Computed values

We ran r2SCAN meta-GGA on tetragonal intermetallic TiPt [P4/mmm, No. 123] and found that its formation enthalpy is -1.0 eV atom⁻¹.
When Sn substituting for Mg (13-fold site) in Mg4CuIn [C2/c] (1 in 16) is calculated with DFT (PBEsol), the density of states within about 0.4 eV of the Fermi energy is 0.384 states/eV per atom.
We ran HISS on a sheet of GaSF and found that its calculated widest band gap in the vicinity of the Fermi level is 5.649 eV and its calculated electronic gap between occupied and empty levels is 5.649 eV.
When a (11-20)-oriented trigonal HgSbAs surface [P3m1, No. 156] (9.9 Å slab) is calculated with DFT (PBEsol), the density of states within about 0.2 eV of the Fermi energy is 0.113 states/eV per atom.